Simulation summary

MgNiCoF$_{6}$ (P$\bar{3}$1c)
functional: r2SCAN+U shifted to the HSE06 gap
refractive index at 589 nm (across c): 1.52
refractive index at 589 nm (along c): 1.50